## (010) 180° domain wall in orthorhombic Pca21 ZrO2, with the tetragonal pattern kept and the polar layers in register, strained across the polar axis by -1.5% along a and 0% along b
r2SCAN+rVV10 results
Zr mean bond length (domain interior): 2.153 Å
average zirconium bond length at the domain wall: 2.228 Å
mean bond length l_av of Zr at the top of the barrier to domain-wall motion: 2.230 Å